Simulation summary

With WC, we obtain for hexagonal PtPb a near-Fermi-level density of states (DOS, window half-width ≈ 0.2 eV) of 0.487 states/eV per atom and an average Fermi velocity of 7.935 10⁵ m/s.